hexagonal Zr$_2$S (#194)
functional: r2SCAN
11 component of the elastic stiffness tensor in Voigt notation: 188 GPa
12 component of the elastic stiffness tensor in Voigt notation: 85.7 GPa
13 component of the elastic stiffness tensor in Voigt notation: 79.1 GPa
33 component of the elastic stiffness tensor in Voigt notation: 271 GPa
44 component of the elastic stiffness tensor in Voigt notation: 80.4 GPa